r²SCAN+rVV10 predicts that Au2Se3 [C2/c] (remark: elastically unstable) has an elastic constant C46 of 11.1 GPa.
r2SCAN meta-GGA predicts that monoclinic Cu₃Pd₇ [C2/m, No. 12] has an elastic constant C44 of 80.5 GPa, an elastic constant C55 of 37.3 GPa, an elastic constant C66 of 78.3 GPa, an elastic constant C15 of 16.9 GPa, an elastic constant C25 of 0.7 GPa and an elastic constant C35 of -21.5 GPa.